formula & space group & theory & remark & mixing energy relative to ZrMoSi and ZrWSi in the I4/mmm structure [meV atom⁻¹] \\
\hline
W$_{3}$MoZr$_{4}$Si$_{4}$ & C2/m & PET-MAD-S 1.6 (machine-learned potential) & doubtful: the cell and its end members may not have kept one structure & 2.005 \\